Computed values

orthorhombic Sc2LiAgS4 [Ima2, #46] / DFT-HSE06 (remark: doubtful: the k-points may have missed a band edge, or a crossing of bands) / electron effective mass m* 0.95 m_e
triclinic C9H6AuClN3PS3 [P-1, #2] / DFT (LDA) (remark: doubtful) / electron effective mass m* 6.05 m_e
monoclinic Hg3PI3 [Pm, #6], on the lattice of Hg3AsI3 / HSE12 / electron effective mass m* 0.14 m_e
orthorhombic YHfNO2 [I212121, #24], at 20 GPa / DFT-r2SCAN / electron effective mass m* 0.55 m_e
rhombohedral Cu3AuS2 [R32, #155], +4.5% uniaxial strain along [0001] / DFT-PBEsol / electron effective mass m* 0.60 m_e
triclinic C10H15N3S8 [P1, #1] / rVV10 (remark: doubtful) / electron effective mass m* 3.02 m_e
rhombohedral TlAlF6 [R-3, #148] / DFT-PBEsol / electron effective mass m* 0.66 m_e
rhombohedral Al6MoO12 [R-3, #148] / MS1 (remark: doubtful) / electron effective mass m* 6.55 m_e
monoclinic C10H8BrAs3O2 [P21/m, #11] / DFT (LDA) / electron effective mass m* 3.21 m_e
rhombohedral Cs4CdSc2Cl12 [R-3m, #166] / MS0 (remark: doubtful) / electron effective mass m* 2.93 m_e
rhombohedral MgSc2SiSe6 [R-3, #148] / OFR2 / electron effective mass m* 1.25 m_e
hexagonal SbCl5 [P63/mmc, #194], at 1 GPa / r2SCAN+D3(BJ) / electron effective mass m* 0.38 m_e
triclinic ordered Cs0.5Rb1.5Cd2OSe2 [P1, #1] / DFT-r2SCAN / electron effective mass m* 0.23 m_e
rhombohedral LuScO3 [R3c, #161] / DFT-PBEsol (remark: doubtful: two programs disagree under PBEsol) / electron effective mass m* 0.78 m_e
monoclinic ZnHgV2O7 [C2/m, #12], C2 order with 67% unlike pairs / DFT-r2SCAN (remark: doubtful: two programs disagree under PBEsol) / electron effective mass m* 1.72 m_e
tetragonal Cs2SCl2Br4 [I4/mmm, #139] / DFT-PBEsol / electron effective mass m* 0.44 m_e
GeC [P3m1] / HISS / electron effective mass m* 0.45 m_e
rhombohedral Bi6O8Se [R-3, #148], on the lattice of Bi6O8S / DFT-PBEsol / electron effective mass m* 0.39 m_e
monoclinic C6H10F6N2Si [P2/c, #13] / rVV10 / electron effective mass m* 2.53 m_e
Cu3TaS3Te [R3m], +2% uniaxial strain along [1-100], other dimensions held / DFT-PBEsol / electron effective mass m* 1.15 m_e
monoclinic SnPt2O6 [C2/m, #12], +4.5% shear strain between [001] and [010] / r2SCAN+D3(BJ) (remark: doubtful) / electron effective mass m* 1.17 m_e
tetragonal KLaZrSnO6 [P-421m, #113] / DFT-r2SCAN / electron effective mass m* 0.44 m_e
C6H6N2O4S [Cc], at 3 GPa / rVV10 (remark: doubtful) / electron effective mass m* 4.29 m_e
rhombohedral NaGaO2 [R-3m, #166], on the lattice of AgGaO2 / DFT-PBEsol / electron effective mass m* 0.26 m_e
Mg2Zn2S3Te [R3m] / DFT-r2SCAN / electron effective mass m* 0.21 m_e
CrP2 [P63/mmc] / DFT-r2SCAN / electron effective mass m* 0.65 m_e
trigonal LiAcFeH6 [P3m1, #156], -0.5% uniaxial strain along [0001] / DFT-PBEsol / electron effective mass m* 0.85 m_e
monoclinic ordered Mg0.5Zn1.5MnSSe2 [Cm, #8] / DFT-PBEsol (remark: doubtful) / electron effective mass m* 4.78 m_e
tetragonal GeS2 [P41212, #92] / r2SCAN-L / electron effective mass m* 0.69 m_e
tetragonal CsNa2NbO4 [I-42m, #121] / DFT-r2SCAN / electron effective mass m* 0.63 m_e
cinnabar-type HgO, +1% uniaxial strain along [11-20] / DFT (LDA) / electron effective mass m* 1.99 m_e
C3BrN [P21/m] / HSE06+D3 / electron effective mass m* 1.02 m_e